Simulation summary

According to r2SCAN meta-GGA, Ba2PdZn6Ga (R-3m) has an average net Bader charge per Ba atom of 1.21 e, an average net Bader charge per Pd atom of -0.99 e, an average net Bader charge per Zn atom of -0.14 e and an average net Bader charge per Ga atom of -0.57 e.

At the r2SCAN+rVV10 level, CsBiMgSe3 (P2_1/m) shows an average net Bader charge per Cs atom of 0.81 e, an average net Bader charge per Bi atom of 1.15 e, an average net Bader charge per Mg atom of 1.64 e and an average net Bader charge per Se atom of -1.20 e.

According to r2SCAN+rVV10, C21H24O11 (P1) has an average net Bader charge per C atom of 0.53 e, an average net Bader charge per H atom of 0.08 e and an average net Bader charge per O atom of -1.18 e.

According to r2SCAN meta-GGA, La3Ga2Al (P4/mmm) has an average net Bader charge per La atom of 1.17 e, an average net Bader charge per Ga atom of -1.20 e and an average net Bader charge per Al atom of -1.11 e.

According to r2SCAN meta-GGA, Ni4ZnIn (C2/m) has an average net Bader charge per Ni atom of -0.17 e, an average net Bader charge per Zn atom of 0.23 e and an average net Bader charge per In atom of 0.45 e.

According to r2SCAN meta-GGA, Pd2Cu3Ga8 (Cmmm) has an average net Bader charge per Pd atom of -0.85 e, an average net Bader charge per Cu atom of -0.27 e and an average net Bader charge per Ga atom of 0.32 e.

According to r2SCAN+U, Ba2CoRuO6 (I4/mmm) has an average net Bader charge per Ba atom of 1.60 e, an average net Bader charge per Co atom of 1.55 e, an average net Bader charge per Ru atom of 2.14 e and an average net Bader charge per O atom of -1.15 e.

At the r2SCAN meta-GGA level, Hf3Sn (Pm-3m) shows an average net Bader charge per Hf atom of 0.51 e and an average net Bader charge per Sn atom of -1.54 e.

At the r2SCAN+rVV10 level, NaAgC5O5·2H2O (Pbcm) shows an average net Bader charge per Na atom of 0.89 e, an average net Bader charge per Ag atom of 0.68 e, an average net Bader charge per H atom of 0.63 e, an average net Bader charge per C atom of 0.89 e and an average net Bader charge per O atom of -1.22 e.

According to r2SCAN meta-GGA, CaNi5In7 (Imm2) has an average net Bader charge per Ca atom of 1.34 e, an average net Bader charge per Ni atom of -0.38 e and an average net Bader charge per In atom of 0.08 e.

At the r2SCAN meta-GGA level, RbKZnPb (Amm2) shows an average net Bader charge per Rb atom of 0.69 e, an average net Bader charge per K atom of 0.73 e, an average net Bader charge per Zn atom of -0.23 e and an average net Bader charge per Pb atom of -1.19 e.

According to r2SCAN+U, CoAlW2O8 (P-1) has an average net Bader charge per Co atom of 1.46 e, an average net Bader charge per Al atom of 2.60 e, an average net Bader charge per W atom of 3.04 e and an average net Bader charge per O atom of -1.27 e.

According to r2SCAN meta-GGA, CeBiOSe2 (P4/nmm) has an average net Bader charge per Ce atom of 2.10 e, an average net Bader charge per Bi atom of 1.08 e, an average net Bader charge per O atom of -1.31 e and an average net Bader charge per Se atom of -0.93 e.

At the r2SCAN meta-GGA level, CuAu4ZnAl2 (R-3m) shows an average net Bader charge per Cu atom of 0.31 e, an average net Bader charge per Au atom of -1.18 e, an average net Bader charge per Zn atom of 0.61 e and an average net Bader charge per Al atom of 1.89 e.

At the r2SCAN meta-GGA level, Ti3Ni3Pt2 (Pmmm) shows an average net Bader charge per Ti atom of 1.39 e, an average net Bader charge per Ni atom of -0.39 e and an average net Bader charge per Pt atom of -1.50 e.

According to r2SCAN meta-GGA, CaZr(AsO4)2 (I-4m2) has an average net Bader charge per Ca atom of 1.63 e, an average net Bader charge per Zr atom of 2.78 e, an average net Bader charge per As atom of 2.84 e and an average net Bader charge per O atom of -1.26 e.

According to r2SCAN+U+rVV10, Tl2MoCl6 (I4/mmm) has an average net Bader charge per Tl atom of 0.81 e, an average net Bader charge per Mo atom of 2.00 e and an average net Bader charge per Cl atom of -0.60 e.

According to r2SCAN+U+rVV10, AgCoF6 (P-1) has an average net Bader charge per Ag atom of 1.58 e, an average net Bader charge per Co atom of 1.99 e and an average net Bader charge per F atom of -0.60 e.

According to r2SCAN+U, Zn3Fe2Al4O12 (C2/m) has an average net Bader charge per Zn atom of 1.34 e, an average net Bader charge per Fe atom of 1.92 e, an average net Bader charge per Al atom of 2.58 e and an average net Bader charge per O atom of -1.52 e.

According to r2SCAN+rVV10, Ge5AsTe4 (I4/mmm) has an average net Bader charge per Ge atom of 0.40 e, an average net Bader charge per As atom of -0.54 e and an average net Bader charge per Te atom of -0.36 e.

At the r2SCAN+rVV10 level, AuGaTe (P2_1/c) shows an average net Bader charge per Au atom of -0.49 e, an average net Bader charge per Ga atom of 0.74 e and an average net Bader charge per Te atom of -0.25 e.

At the r2SCAN meta-GGA level, Ca7Mg (I4/mmm) shows an average net Bader charge per Ca atom of 0.33 e and an average net Bader charge per Mg atom of -2.29 e.

At the r2SCAN meta-GGA level, SrSc2Si3O10 (P2_1/m) shows an average net Bader charge per Sr atom of 1.69 e, an average net Bader charge per Sc atom of 2.17 e, an average net Bader charge per Si atom of 3.32 e and an average net Bader charge per O atom of -1.60 e.

At the r2SCAN+rVV10 level, Cs2AgAcI6 (P-3m1) shows an average net Bader charge per Cs atom of 0.86 e, an average net Bader charge per Ag atom of 0.34 e, an average net Bader charge per Ac atom of 1.99 e and an average net Bader charge per I atom of -0.68 e.